Calculated properties

[r²SCAN+rVV10] B3-type GaN with cation-site occupancies of 8.33% Mg and 4.17% Nb, cell and ions relaxed to zero stress, single Ga42Mg4Nb2N48 SQS cell: volume per cation site = 23.12 Å³
[r²SCAN+rVV10] polar orthorhombic Hf0.5Zr0.5O2 whose cation sites are 3.12% Y and 3.12% Ga, with 1.56% of the O sites vacant to compensate, stress-free, one Hf15Zr15YGaO63 SQS, most favourable unconstrained ferroelectric reversal path identified in a cell of 32 f.u.: volume per cation site (at the transition state) = 33.57 Å³, calculated band gap (at the transition state) = 4.30 eV
[r²SCAN+rVV10] rock salt Al0.67Sc0.33N with Mg on 2.08% of the cation sites and Ti on 2.08% of the cation sites, stress-free, one quasi-random Al30Sc16TiMgN48 cell: volume per cation site = 18.81 Å³
[r²SCAN+rVV10] Ga-doped wurtzite Al0.67Sc0.33N with Ga on 8.33% of cation sites, (0001)-oriented film at +1% epitaxial strain, biaxial, one Al28Sc16Ga4N48 special quasirandom structure, uniform switching through the hexagonal layered (h-BN-type) phase: volume per cation site (at the transition state) = 21.09 Å³, c/a ratio (at the transition state) = 1.357, calculated band gap (at the transition state) = 1.86 eV
[r²SCAN+rVV10] GaN in the flat-layer P6_3/mmc-type hexagonal structure (planarity imposed), 33.3% of cation sites occupied by Y, epitaxially strained to the (0001) plane of the wurtzite phase at -2% biaxial strain, single Ga32Y16N48 SQS: volume per cation site = 27.01 Å³, c/a ratio = 1.690, mean in-plane stress (positive if tensile) = -11.8 GPa
[r²SCAN+rVV10] tetragonal (P42/nmc) ZrO2 with Al on 12.5% of the cation sites and F on 6.25% of the anion sites, stress-free, one quasi-random Zr28Al4O60F4 cell: volume per cation site = 33.29 Å³
[r²SCAN+rVV10] P21/c monoclinic phase of Hf0.5Zr0.5O2 with Al dopants at 6.25% of cation sites and charge-neutralizing O vacancies at 1.56% of sites, in-plane lattice fixed to the polar phase's (001) plane at -2% biaxial strain, most stable orientation of this phase, one Hf15Zr15Al2O63 special quasirandom structure: volume per cation site = 33.40 Å³, mean in-plane stress (positive if tensile) = -8.3 GPa
[r²SCAN+rVV10] rock salt GaN with Ca on 25% of the cation sites and Ta on 12.5% of the cation sites, stress-free, one quasi-random Ga30Ca12Ta6N48 cell: volume per cation site = 23.10 Å³
[r²SCAN+rVV10] gadolinium and tantalum co-doped ZrO2, antipolar orthorhombic phase (Pbca), at 12.5% and 12.5% of cation sites, respectively, cell and ions relaxed to zero stress, single Zr24Gd4Ta4O64 SQS cell: volume per cation site = 34.06 Å³
[r²SCAN+rVV10] polar orthorhombic ZrO2 (space group 29) with a cation-site Sn fraction of 3.12%, cell and ions relaxed to zero stress, single Zr31SnO64 SQS cell: volume per cation site = 33.89 Å³, mean polar displacement of the anions from their fluorite sites = 0.284 Å
[r²SCAN+rVV10] La-doped wurtzite GaN with La on 16.7% of cation sites, (0001)-oriented film at -3% epitaxial strain, biaxial, one Ga40La8N48 special quasirandom structure, uniform switching through the hexagonal layered (h-BN-type) phase: volume per cation site (at the transition state) = 27.30 Å³, c/a ratio (at the transition state) = 1.900, calculated band gap (at the transition state) = 1.20 eV
[r²SCAN+rVV10] La-doped wurtzite GaN with La on 8.33% of cation sites, (0001)-oriented film at +3% epitaxial strain, biaxial, one Ga44La4N48 special quasirandom structure, uniform switching through the hexagonal layered (h-BN-type) phase: volume per cation site (at the transition state) = 23.77 Å³, c/a ratio (at the transition state) = 1.466, calculated band gap (at the transition state) = 1.76 eV